{"compound": "IrAl2", "space_group": "Immm", "method": "DFT (LDA)", "lowest optical-branch frequency at the BZ center (negative for an imaginary mode) [1/cm]": 174.8}
{"compound": "Ru₄NiPd₃P₄", "space_group": "#215", "method": "r2SCAN+rVV10", "E_form [eV/atom]": -0.5}